Simulation summary

PBEsol ΔSCF on r2SCAN+rVV10 geometries gives a surface Pd atom (bonded to H and 9 Pd, and to Si of the adsorbate; 0.1 Å above the adsorbate-free surface's top heavy atom; one of 2 alike) beside the adsorbed product of the step SiH4 → SiH3* + H* on bare (111)-oriented palladium surface (adsorbate coverage of 0.95 per nm²) (remark: its lab check passed, but had no case like this; the product may have lower forms) a Pd 3d5/2 core-level binding energy (CLBE, Fermi-level reference, aligned to one measured peak) of 335.93 eV and a palladium 3d5/2 core-electron binding energy shift (ΔCEBE) from the same level in the substrate of 0.84 eV.